Simulation summary

According to GFN1-xTB (tight binding), a 2D slab of C (carbon) (isotropic in-plane strain of +0.8%) has a lowest optical phonon at the zone centre (negative if imaginary) of 776.3 cm⁻¹. According to PW91, orthorhombic PdCo3 in No. 65 has a net moment of 1.36 μB per atom.